When orthorhombic tridymite (SiO2) [C2221] (+2% uniaxial strain along [001]) is calculated with Tersoff (force field), the energy relative to the unstrained cell is 0.894 meV/atom and the uniaxial stress, positive in tension is 0.810 GPa.
We ran MACE-MPA-0 (machine-learned potential) on MgCd2CoO4 [Cm] (-4.5% uniaxial strain along [001], other dimensions held) (remark: doubtful) and found that its energy relative to the unstrained cell is 14.12 meV/atom and its uniaxial stress, positive in tension is -6.666 GPa.
When Ni3Pb2S2 [R-3m] (-1% biaxial strain in the (0001) plane) is calculated with DFT (PBEsol), the energy relative to the unstrained cell is 1.448 meV/atom and the mean in-plane stress, positive in tension is -1.170 GPa.
We ran SevenNet-l3i5 (machine-learned potential) on Hf2V3N5 [R-3m] (+1.6% biaxial strain in the (0001) plane) and found that its energy relative to the unstrained cell is 4.996 meV/atom and its mean in-plane stress, positive in tension is 5.145 GPa.
We ran PBE+D3(BJ) on In2SeS [R3m] (+0.75% uniaxial strain along [0001]) and found that its energy relative to the unstrained cell is 0.122 meV/atom and its uniaxial stress, positive in tension is 0.214 GPa.
When NaPt3Al [P6/mmm] (-1% uniaxial strain along [0001]) is calculated with DFT (PBE), the energy relative to the unstrained cell is 0.869 meV/atom and the uniaxial stress, positive in tension is -1.749 GPa.
When AsF5 [I4/m] (+0.8% biaxial strain in the (001) plane) is calculated with PBE+D3(BJ), the energy relative to the unstrained cell is -0.495 meV/atom and the mean in-plane stress, positive in tension is 0.155 GPa.
We ran PET-MAD-S 1.6 (machine-learned potential) on Ga3P2N [Cc] (+3% uniaxial strain along [100]) and found that its energy relative to the unstrained cell is 8.083 meV/atom and its uniaxial stress, positive in tension is 5.071 GPa.
We ran TPSS on WMo3S8 [P-6m2] (-0.8% biaxial strain in the (0001) plane) (remark: doubtful: it includes the strain energy of another functional's geometry) and found that its energy relative to the unstrained cell is -4.085 meV/atom.
When BaSrTi2O6 [Cm] (+1% biaxial strain in the (001) plane) is calculated with DFT (PBEsol), the energy relative to the unstrained cell is 1.160 meV/atom and the mean in-plane stress, positive in tension is 1.631 GPa.
When Pt2AgCu5 [Cmmm] (+0.75% biaxial strain in the (010) plane) is calculated with DFT (PBEsol), the energy relative to the unstrained cell is 0.542 meV/atom and the mean in-plane stress, positive in tension is 1.136 GPa.
We ran PET-OMAD-S (machine-learned potential) on RuB4 [Pnnm] (+2.4% uniaxial strain along [100], other dimensions held) and found that its energy relative to the unstrained cell is 4.813 meV/atom and its uniaxial stress, positive in tension is 7.279 GPa.
We ran PET-OMAD-S (machine-learned potential) on YAl3O6 [C2/m] (-2.4% biaxial strain in the (001) plane) and found that its energy relative to the unstrained cell is 14.29 meV/atom and its mean in-plane stress, positive in tension is -8.572 GPa.
When Si6GeSn5 [P3m1] (-2% biaxial strain in the (0001) plane) is calculated with GFN1-xTB (tight binding), the energy relative to the unstrained cell is 6.891 meV/atom and the mean in-plane stress, positive in tension is -2.133 GPa.
When Al2AsSb [R3m] (-1.5% uniaxial strain along [0001]) is calculated with DFT (PBEsol), the energy relative to the unstrained cell is 1.966 meV/atom and the uniaxial stress, positive in tension is -1.581 GPa.
We ran PET-OMat-S (machine-learned potential) on MnFe3 [P2/m] (+2.25% shear strain between [001] and [010]) and found that its energy relative to the unstrained cell is 1.855 meV/atom and its shear stress is 2.360 GPa.